First-principles data

| Compound | Case | Method | Remark | Elastic constant C$_{11}$ [GPa] | Elastic constant C$_{12}$ [GPa] | Elastic constant C$_{13}$ [GPa] | Elastic constant C$_{33}$ [GPa] | Elastic constant C$_{44}$ [GPa] |
|---|---|---|---|---|---|---|---|---|
| wurtzite AlN with Mg on 12.5% of the cation sites and Zr on 12.5% of the cation sites, with the dopants filling whole columns along c | stress-free, Al36Mg6Zr6N48 cell, single domain | DFT (LDA) | not checked against measurements | 327 | 149 | 121 | 277 | 102 |